Computed values

DFT-PBE predicts that CuPt-type GaAs0.5Sb0.5 has an a-axis length of 4.236 Å, a c-axis lattice parameter of 20.76 Å, a density of 5.191 g/cm³, a mean distance to the closest neighbouring atom of 2.543 Å and an avg. distance from Ga to its 4 NNs of 2.595 Å.
PBE+D3(BJ) gives an ultrathin sheet of molybdenum(IV) selenide (MoSe2) (bilayer, parallel stacking, Se over Se) an a-axis length of 3.277 Å, a mean distance to the closest neighbouring atom of 2.528 Å, a thickness between the outermost atoms of 10.36 Å and a center-to-center interlayer distance of 7.007 Å.
DFT-PBEsol gives GaAlAsSb (R3m) an a-axis length of 4.168 Å, a c-axis lattice parameter of 20.46 Å, a density of 4.747 g/cm³, a mean distance to the closest neighbouring atom of 2.506 Å and an avg. distance from Al to its 4 NNs of 2.553 Å.
DFT-PBEsol gives Sn2S2SeTe (Pm) (remark: doubtful) an a-axis length of 6.204 Å.
PBE+D3(BJ) gives an ultrathin sheet of ordered InSe0.5S0.5 (bilayer, parallel stacking, S over Se) an a-axis length of 3.939 Å, a mean distance to the closest neighbouring atom of 2.595 Å, a thickness between the outermost atoms of 14.23 Å and a center-to-center interlayer distance of 8.940 Å.
PBE+D3(BJ) predicts that an ultrathin sheet of indium(II) sulfide (InS) (double layer, interlayer rotation 180°, S–S eclipsed across the interface) has an a-axis length of 3.857 Å, a mean distance to the closest neighbouring atom of 2.529 Å, a thickness between the outermost atoms of 13.99 Å and a center-to-center interlayer distance of 8.796 Å.
PBE+D3(BJ) gives a sheet of MoSSe (two layers, parallel, Se over a hollow) an a-axis length of 3.216 Å, a mean distance to the closest neighbouring atom of 2.446 Å, a thickness between the outermost atoms of 9.408 Å and a center-to-center interlayer distance of 6.165 Å.
PBE+D3(BJ) predicts that an ultrathin sheet of cadmium difluoride (CdF2) (untwisted bilayer, F over a subsurface F site of the other layer) has an a-axis length of 3.527 Å, a mean distance to the closest neighbouring atom of 2.269 Å, a thickness between the outermost atoms of 6.310 Å and a center-to-center interlayer distance of 4.299 Å.
DFT-PBEsol predicts that SnGePAs (Cm) has an a-axis length of 6.994 Å, a cell length b of 3.745 Å, a c-axis lattice parameter of 6.996 Å, a density of 5.945 g/cm³, a mean distance to the closest neighbouring atom of 2.546 Å and an interaxial angle β in the conventional cell of 115.0 °.
DFT-PBE predicts that ordered NiSi0.25Ge0.75 (Pm) has an a-axis length of 5.352 Å, a cell length b of 3.443 Å, a c-axis lattice parameter of 5.795 Å, a density of 7.476 g/cm³, a mean distance to the closest neighbouring atom of 2.337 Å and an interaxial angle β in the conventional cell of 90.00 °.
rev-vdW-DF2 predicts that an ultrathin sheet of CrPI has an a-axis length of 3.569 Å, a mean distance to the closest neighbouring atom of 2.505 Å and a thickness between the outermost atoms of 3.072 Å.
PBE+D3(BJ) gives a sheet of NbNBr an a-axis length of 3.292 Å, a mean distance to the closest neighbouring atom of 2.283 Å and a thickness between the outermost atoms of 2.753 Å.